Within HSE06, CoGdPbSi₂ (space group No. 5) is found to have a calculated energy band gap of 0.00 eV.
HfO₄Si (space group No. 141) (-0.75% [110] uniaxial strain) was studied in BLYP, where its calculated energy band gap equals 5.32 eV. In experiments on unstrained HfO4Si (amorphous), the band gap is 6.0 eV.